the RPA on formation and cohesion (on r2SCAN's orbitals) predicts that B6As (space group R-3m) has a cohesive energy by the RPA of 5.41 eV per atom.
the RPA on formation and cohesion (on r2SCAN's orbitals) predicts that NbCoB (space group Pnma, #62) has a cohesive energy by the RPA of 6.15 eV per atom.
the RPA on formation and cohesion (on r2SCAN's orbitals) predicts that Y3ZrO6 (space group R-3, #148) has a cohesive energy by the RPA of 7.04 eV per atom.
the RPA on formation and cohesion (on r2SCAN's orbitals) gives Ti3W5Ru2 (space group P4/mmm, #123) a cohesive energy by the RPA of 7.22 eV per atom.
the RPA on formation and cohesion (on r2SCAN's orbitals) predicts that Al2ZrO5 (space group Pmmn, #59) has a cohesive energy by the RPA of 6.47 eV per atom.
the RPA on formation and cohesion (on r2SCAN's orbitals) predicts that ScTi2CN2 (space group Immm) has a cohesive energy by the RPA of 6.50 eV per atom.
the RPA on formation and cohesion (on r2SCAN's orbitals) gives luzonite-type InGa3P4 (space group P-43m, #215) a cohesive energy by the RPA of 3.45 eV per atom.
the RPA on formation and cohesion (on r2SCAN's orbitals) predicts that SiS2 (space group P2_1/c, #14) has a cohesive energy by the RPA of 4.09 eV per atom and a formation energy by the RPA of -0.78 eV per atom. When SiS2 (Ibam) is measured, the cohesive energy is 4.21 eV per atom (heats of formation) and the formation enthalpy is -250.6 kJ/mol (298 K).